DFT results

We ran PET-OMat-S (machine-learned potential) on titanium at the calcium position (Ti(Ca)) (next to 12 Au and 2 Ca) in hexagonal Ca2Au3Bi (space group #191) (1 in 12) and found that its energy of substitution is 1.83 eV.